Calculated properties

compound	symmetry	system	functional	remark	electron affinity [eV]
Ga2Al3As5	Cm	(010) surface, 8.0 Å film	vdW-DF3-opt2	-	4.28
radium oxide	Fm-3m	(110) surface, 16.0 Å film	DFT-r2SCAN	-	0.91
magnesium beryllium cadmium telluride MgBeCd2Te4	Cm	(010) surface, 11.0 Å film	DFT-HSE06	-	3.25
MgCuP	F-43m	(110) surface, 10.2 Å film	DFT-r2SCAN	-	3.18
Al3B5N5P3	Cm	freestanding sheet, 2 layers	mTASK	doubtful: the cell may not be fully relaxed	3.37
MgSnAt4	C2/m	freestanding sheet, 2 layers	HISS+SOC	-	3.35
zinc antimonide ZnSb2	P2_1/c	(001) surface, 4.3 Å film	DFT-r2SCAN	-	4.56
GaAl4P4As	Imm2	(100) surface, 7.8 Å film	DFT-HSE06	-	4.04
Sr2CuP2O8	C2/m	(001) surface, 6.3 Å film	DFT-r2SCAN	not the ground state	4.49
Hf4ZrS4Se6	-	freestanding sheet	DFT-PBEsol	-	5.16
rubidium potassium fluoride Rb4KF5	I4/m	(100) surface, 8.8 Å film	HISS	-	0.51
ZrSnS2Se2	Pmn2_1	freestanding sheet, 3 layers	r²SCAN+D3(BJ)	-	6.12
CdGeN2	I-42d	(110) surface, 6.9 Å film	vdW-DF-C09	-	4.46
HgZnSSe	P222_1	(110) surface, 16.3 Å film	HLE17	-	5.53
rubidium potassium carbide RbKC2	Pnma	(010) surface, 8.6 Å film	DFT-r2SCAN	-	0.50
Mg2Zn2Se3Te	Cm	(010) surface, 10.4 Å film	DFT-r2SCAN	-	3.32
yttrium bismuth oxide YBiO3	R-3	(0001) surface, 9.8 Å film	DFT-PBEsol	-	3.59
cadmium diiodide	P-3m1	freestanding sheet, 4 layers	HSE03	-	3.75
copper iridium sulfide CuIrS2	R-3m	(11-20) surface, 14.3 Å film	OFR2	-	4.86
In2Ga2PSb3	P3m1	(11-20) surface, 8.7 Å film	HISS+SOC	-	3.70
Al2SiTe	I-42d	(110) surface, 10.5 Å film	DFT (LDA)	-	4.63
Th2N2Se	P-3m1	(11-20) surface, 8.0 Å film	DFT-r2SCAN	-	2.14
magnesium tin zinc oxide MgSn4ZnO6	-	neutral zinc-on-tin antisite defect (site 2 of 4) in a sheet, 36-atom cell	DFT-r2SCAN	doubtful	2.64
calcium zinc arsenide CaZnAs	C2/m	(110) surface, 11.6 Å film	DFT-r2SCAN	-	2.92
GaAlS3	-	sheet	DFT-HSE06	-	3.48
titanium tin platinum selenide TiSnPtSe6	P312	freestanding sheet, 1 layer	DFT (LDA)	-	5.65
CoVO4	C2/m	(100) surface, 5.5 Å film	r²SCAN+rVV10	-	6.66
potassium beryllium phosphide K4BeP2	R-3m	(11-20) surface, 11.0 Å film	DFT-HSE06	-	1.78
cadmium zinc sulfide Cd2Zn3S5	Cm	(010) surface, 7.8 Å film	DFT-HSE06	-	3.57
GaAl4PAs4	Cm	(010) surface, 8.0 Å film	GAM	-	3.70
calcium nickel oxide Ca2Ni3O8	C2/m	(110) surface, 15.0 Å film	DFT-r2SCAN	-	4.89
Al2BP3	-	slab cut parallel to the (100) plane, about 7 Å thick (on the ordered crystal's own axes), with As for the outermost P	HISS	-	4.45